Calculated properties

TiN(111), with a full layer of O in the places of the next N, and H on one O in three, C atom (in C7H18NSi, which has no bond to the surface; bonded to 2 H and 2 C; one of 2 alike) of reacted trimethyl(pyrrolidino)silane (turned into C7H18NSi (with H from the slab, with no bond to the surface)), coverage 1.08 per nm² by r2SCAN ΔSCF on r2SCAN+rVV10 geometries (remark: not checked against measurements; an idealized termination; other products may be lower) => initial-state part of the C 1s shift (relative to C bonded to 2 H and 2 C in gaseous SiMe3(NC4H8), after adding the adsorbate-free surface's work function) 1.14 eV
clean (110) surface of molybdenum, C atom (bonded to H, 2 C and Hf; one of 10 alike) of intact adsorbed HfCp2Cl2, adsorption density 0.89 nm⁻² by r2SCAN ΔSCF on r2SCAN+rVV10 geometries (remark: not checked against measurements; at best metastable, as a reacted form is lower) => initial-state part of the C 1s shift (relative to C bonded to H, 2 C and Hf in gaseous HfCp2Cl2, after adding the adsorbate-free surface's work function) 1.29 eV
Ir(111), with a quarter layer of O in fcc hollows (2×2), C atom (bonded to H, 2 C and Ru; one of 9 alike) of intact adsorbed RuCp2, coverage 0.98 per nm² by r2SCAN ΔSCF on r2SCAN+rVV10 geometries (remark: not checked against measurements; partly dissociated, with a bond stretched by over 18%) => initial-state part of the C 1s shift (relative to C bonded to H, 2 C and Ru in gaseous RuCp2, after adding the adsorbate-free surface's work function) 2.25 eV
dehydrated amorphous SiO2 with strained, exposed Si sites and 1.4 free OH/nm², C atom (bonded to H and 2 O) of intact adsorbed HCOOH, adsorption density 0.69 nm⁻² by r2SCAN ΔSCF on r2SCAN+rVV10 geometries (remark: not checked against measurements; one small patch, and a learned potential made the glass; the surface is metastable, as it has a lower form; at best metastable, as a reacted form is lower) => initial-state part of the C 1s shift (relative to C bonded to H and 2 O in gaseous HCOOH) 2.92 eV
bare RuAl(110), C atom (bonded to 3 H and Si; one of 2 alike) of intact adsorbed SiMe2Cl2, coverage 1.00 per nm² by r2SCAN ΔSCF on r2SCAN+rVV10 geometries (remark: not checked against measurements; at best metastable, as a reacted form is lower) => initial-state part of the C 1s shift (relative to C bonded to 3 H and Si in gaseous SiMe2Cl2, after adding the adsorbate-free surface's work function) 1.11 eV
Ru(0001)-(2×2) with 0.25 ML of O in hcp sites, C atom (bonded to 3 H and Si; C-Si 1.86 Å; one of 2 alike) of intact adsorbed SiMe3(NMe2), adsorption density 0.99 nm⁻² by r2SCAN ΔSCF on r2SCAN+rVV10 geometries (remark: not checked against measurements) => initial-state component of the C 1s chemical shift with respect to C with one Si and 3 H neighbours in N,N-dimethyltrimethylsilylamine vapour, after addition of the pre-adsorption surface work function 1.35 eV
alpha-Al2O3 in #167, carbon substituting for aluminum neighboring carbon substituting for oxygen, charge +3, atom: C with 3 O at 1.38 to 1.52 Å and 1 C at 1.49 Å, part of the defect by r2SCAN ΔSCF (remark: such values missed their lab check) => C 1s BE shift due to initial-state effects, relative to the C-on-Al defect at q = +1 -0.71 eV
clean (110) surface of tungsten, C atom (bonded to 3 H and Si; one of 3 alike) of intact adsorbed SiMe3(OMe), adsorption density 0.88 nm⁻² by r2SCAN ΔSCF on r2SCAN+rVV10 geometries (remark: not checked against measurements) => initial-state part of the C 1s shift (relative to C bonded to 3 H and Si in gaseous SiMe3(OMe), after adding the adsorbate-free surface's work function) 1.63 eV